Computed values

According to r²SCAN, Cs4MgAs2 (R-3m) has a shear modulus (Hill average) of 4.75 GPa, a Young's modulus (Hill average) of 12.59 GPa, an elastic constant C11 of 20.14 GPa, an elastic constant C12 of 8.44 GPa, an elastic constant C13 of 6.04 GPa and an elastic constant C33 of 26.35 GPa.
According to rev-vdW-DF2, a neutral In-on-Ga antisite defect (site 1 of 2) in trigonal In₂GaSe₂S (P3m1) (36-atom cell, μi = μi(pure element)) (remark: doubtful: it includes the strain energy of another functional's geometry) has a formation energy of 0.11 eV.
At the PBEsol level, hexagonal Y₂SnN (P6₃/mmc) (remark: without LO-TO splitting) shows a highest zone-center phonon of 411 cm-1.
At the r²SCAN level, tetragonal Ti₃FeIr₂ (P4/mmm) shows a density of states within about 0.2 eV of the Fermi level of 0.654 states/eV per atom.
According to HSE06, La2Co2Pb3GeSi2 (C2) has a density of states within about 0.4 eV of the Fermi level of 0.295 states/eV per atom and an energy of mixing from LaCoGe2Si and LaCoPb2Si in the I4mm structure of 25.91 meV/atom.
According to r²SCAN, a neutral Cu-on-Ni antisite defect (site 1 of 2) in monoclinic Ni₂CuAl₃ (P2₁/m) (24-atom cell, μi = μi(pure element)) has a formation energy of 0.94 eV.
At the HSE06+D3(BJ) level, Bi substituting for Te in Cu2Te (C2/m) (1 in 8) shows a density of states within about 0.4 eV of the Fermi level of 0.182 states/eV per atom.
At the r²SCAN level, a neutral Bi-on-Cu antisite defect in rhombohedral Cs₅CuBi₂ (R3̄m) (32-atom supercell) (remark: doubtful) shows a net spin moment of the cell of 2 μB.
According to r2SCAN+D3(BJ), the (100) facet of tetragonal YCuBi₂ (P4/nmm) (film thickness 9.0 Å) has a calculated band gap of 0.00 eV.
At the r²SCAN level, InMnTiS3 (Cmcm) (remark: not the ground state; doubtful) shows a density of states within about 0.4 eV of the Fermi level of 0.341 states/eV per atom, a spin polarisation near the Fermi level of -70.20 % and a largest spin moment on one atom of 3.979 μB.
According to PBEsol, Ca2CoCuO4 (Cmmm) has a density of states within about 0.4 eV of the Fermi level of 0.519 states/eV per atom, a spin polarisation near the Fermi level of -52.92 %, a highest zone-centre vibration of the computed cell of 534.9 cm⁻¹ and a largest spin moment on one atom of 2.221 μB.
According to MACE-MPA-0 (machine-learned potential), a neutral Ge-on-Co antisite defect in orthorhombic La₅Co₂Ge (Fmmm) (32-atom cell, μi = μi(pure element)) has a formation energy of -1.58 eV.
According to MS-PBEl, the (100) facet of orthorhombic CuBiS₂ (Fdd2) (film thickness 7.6 Å) has an electron affinity of 3.13 eV.
At the HSE06 level, a neutral Zr vacancy (next to 4 Se and 2 Te) in a sheet of Zr2Se3Te (24-atom cell) shows a calculated widest gap near the Fermi level of 1.417 eV and a calculated gap between filled and empty levels of 1.417 eV.
According to r²SCAN, a Co atom occupying a Mg lattice site in AlB2-type magnesium diboride (P6/mmm) (sublattice concentration 1/8) has a lattice constant a of 3.047 Å, a lattice constant c of 3.423 Å, a mean distance from the doped site to its 12 nearest neighbours of 2.405 Å and a change in volume per atom of -3.806 %.
At the AM05 level, the (010) surface of Na3Sr2CaSb2Bi (Amm2) (20.9 Å film) shows an ionization potential of 1.94 eV.
At the rVV10 level, a Fe atom occupying a Pd lattice site in monoclinic Ta₂PdS₆ (C2/m) (sublattice concentration 1/5) shows a substitution energy of 0.47 eV.
At the PBEsol level, cubic Pu₃Ga (Pm3̄m) (remark: not the ground state) shows a volume of 21.9 Å³/atom.
At the HSE06+D3(BJ) level, a Se atom occupying a Br lattice site (site 3 of 3) in trigonal Sc₂H₂ClBr₃ (P3m1) (sublattice concentration 1/12) (remark: doubtful: the cells may be in different spin or electronic states, so their differences needn't come from the stated change) shows a calculated widest gap near the Fermi level of 3.163 eV, a calculated gap between filled and empty levels of 0.000 eV, a net spin moment of the cell of 0.500 μB and a largest spin moment on one atom of 0.240 μB.
At the vdW-DF2 level, a Ca atom occupying a Zn lattice site in kesterite-type CZTS (sublattice concentration 1/4) (remark: doubtful: it includes the strain energy of another functional's geometry) shows a substitution energy of -2.49 eV.
According to HSE06, the (110) facet of orthorhombic PdSn (Pnma) (film thickness 6.6 Å) (remark: doubtful: it includes the strain energy of another functional's geometry) has a surface energy of 1.16 J/m2.
At the PET-OMAD-S (machine-learned potential) level, the (10-10) surface of LaY2In6 (P6/mmm) (22.1 Å film) shows a surface energy of 0.68 J/m2.
At the r²SCAN level, the (010) facet of monoclinic Ca₃Pd₂Sn₃ (C2/m) (film thickness 4.6 Å) shows a work function of 3.45 eV.
According to PBEsol, a (100) film of YZnSn2 (about 9 Å thick, with Ge for the outermost Sn) has a calculated band gap of 0.00 eV.
According to r²SCAN, the (010) facet of monoclinic ordered NaCl₀.₈Br₀.₂ (C2/m) (film thickness 8.0 Å) has a surface energy of 0.37 J/m2.
At the vdW-DF-cx level, a Cd atom occupying a Ga lattice site in trigonal ordered Ba₀.₅Ca₀.₅ZnGa (P3̄m1) (sublattice concentration 1/8) shows a density of states within about 0.4 eV of the Fermi level of 0.556 states/eV per atom.
At the HSE06+D3(BJ) level, a neutral vacancy on the Se sublattice (6-fold site) in monoclinic Zr₅P₂Se₄ (C2/m) (33-atom supercell) shows a density of states within about 0.4 eV of the Fermi level of 0.359 states/eV per atom.
According to MACE-MPA-0 (machine-learned potential), Co4Cu5 (I4/mmm) has a volume of 11.5 Å³/atom.
According to HSE06, triclinic KCN₆O₂ (P1̄) has a calculated widest gap near the Fermi level of 4.427 eV and a calculated gap between filled and empty levels of 4.427 eV.
According to HSE06, Ti3TaGa2C2 (P3m1) has a density of states within about 0.2 eV of the Fermi level of 0.256 states/eV per atom.
According to PBEsol+D3(BJ), the (010) facet of monoclinic MgCd₂STe₂ (Cm) (film thickness 8.8 Å) has an electron affinity of 3.58 eV.
According to TM, tetragonal MgLaGa₂Al (I4̄m2) has a density of states within about 0.4 eV of the Fermi level of 0.430 states/eV per atom.